Relaxed structures from a DFT study of the aqueous oxidation of the Si-Si bond of Si(OH)3-SiH(SiH3)2 (a cluster model of silicon) by H2O2; 3 further explicit waters, multistep oxidation

They can include metastable forms and fragments. Learned potentials proposed many of the starting structures.

The reactants' complex (18 H, 8 O and 4 Si atoms, singlet), relaxed in B3LYP-D4 in a continuum of water:
30
pbc="F F F"
O -1.22 -1.238 0.306
Si -1.033 0.394 0.393
O 0.582 0.765 0.349
O -1.567 1.021 1.822
Si -2.187 1.357 -1.391
Si -1.898 3.682 -1.308
Si -1.252 0.493 -3.363
O 1.704 0.472 2.826
O 0.505 -0.048 3.438
O 2.728 -2.685 0.737
O 2.163 -0.733 -1.169
O 0.404 -2.427 2.165
H -0.697 -1.777 0.951
H 1.163 0.23 -0.266
H -0.999 0.782 2.588
H -3.637 1.02 -1.332
H -2.477 4.242 -0.058
H -2.55 4.347 -2.467
H -0.447 4.001 -1.339
H 0.208 0.772 -3.38
H -1.863 1.112 -4.569
H -1.449 -0.978 -3.439
H 1.397 0.672 1.902
H 0.486 -0.991 3.113
H 2.913 -3.575 0.393
H 3.521 -2.444 1.243
H 2.385 -1.479 -0.564
H 1.682 -1.137 -1.908
H 1.262 -2.598 1.702
H 0.175 -3.25 2.624

The products' complex (18 H, 8 O and 4 Si atoms, singlet), relaxed in B3LYP-D4 in a continuum of water:
30
pbc="F F F"
O -1.439 -0.142 0.528
Si -0.318 0.369 1.616
O -0.546 1.918 2.073
O -0.447 -0.513 2.969
Si 2.037 -0.301 -0.367
Si 0.872 -1.945 -1.583
Si 2.581 1.529 -1.739
O 1.162 0.229 0.936
O -0.693 -3.162 2.632
O -0.487 3.605 -0.095
O -2.439 -2.7 0.581
O -1.529 1.484 -1.588
H -2.119 -1.772 0.471
H -0.497 2.6 1.361
H -0.512 -1.505 2.896
H 3.293 -0.903 0.159
H 0.403 -3.041 -0.695
H -0.301 -1.369 -2.29
H 1.792 -2.522 -2.6
H 1.376 2.02 -2.458
H 3.133 2.652 -0.933
H 3.596 1.123 -2.749
H -1.519 0.39 -0.313
H -1.138 -3.607 3.369
H -1.061 4.387 -0.038
H 0.387 3.952 -0.336
H -1.359 -3.136 1.898
H -2.189 -3.151 -0.24
H -0.9 1.216 -2.276
H -1.14 2.296 -1.19

An intermediate (18 H, 8 O and 4 Si atoms, singlet), relaxed in B3LYP-D4 in a continuum of water:
30
pbc="F F F"
O -1.189 1.417 0.761
Si 0.302 0.928 0.127
O 1.405 0.166 1.171
O 1.104 2.46 0.33
Si 0.592 0.808 -2.21
Si 2.657 -0.149 -2.775
Si -1.138 -0.33 -3.306
O 0.372 -1.795 -0.371
O -0.56 -0.784 0.062
O -3.087 0.311 2.399
O -1.537 -1.74 2.118
O 0.683 -1.297 3.377
H -1.199 2.363 0.973
H 2.183 0.708 1.37
H 0.852 3.149 -0.301
H 0.633 2.194 -2.774
H 2.985 0.042 -4.216
H 3.756 0.471 -1.983
H 2.674 -1.611 -2.502
H -1.089 -0.115 -4.78
H -1.07 -1.795 -3.067
H -2.468 0.148 -2.836
H 0.629 -0.721 4.154
H 1.118 -1.666 0.249
H -3.06 0.77 3.253
H -2.451 0.797 1.816
H -2.217 -1.034 2.381
H -1.141 -1.345 1.192
H 1.007 -0.72 2.641
H -0.747 -1.631 2.749

An intermediate (18 H, 8 O and 4 Si atoms, singlet), relaxed in B3LYP-D4 in a continuum of water:
30
pbc="F F F"
O 0.415 1.293 -0.722
Si 0.003 0.018 0.28
O -1.659 1.067 0.751
O 0.358 0.276 1.889
Si -1.448 -1.689 -0.434
Si -0.447 -3.057 -2.052
Si -1.99 -2.974 1.45
O 2.644 -0.58 0.301
O 1.324 -1.075 -0.102
O -1.233 3.292 2.054
O 2.78 0.784 -2.087
O 0.931 3.714 0.477
H 1.199 1.132 -1.295
H -1.511 1.912 1.294
H 1.218 -0.086 2.152
H -2.71 -1.122 -0.992
H 0.193 -2.244 -3.122
H -1.449 -3.947 -2.702
H 0.594 -3.922 -1.438
H -2.654 -2.142 2.488
H -0.747 -3.542 2.04
H -2.898 -4.105 1.117
H 2.924 -0.107 -0.518
H -0.952 3.138 2.969
H 3.373 1.529 -2.271
H 0.817 4.421 -0.176
H 2.782 0.246 -2.895
H -2.208 1.325 -0.006
H -0.414 3.57 1.568
H 0.765 2.874 -0.018
